formula, symmetry, method, B_0 [GPa]
Sb4TeSe5, #8, rVV10, 37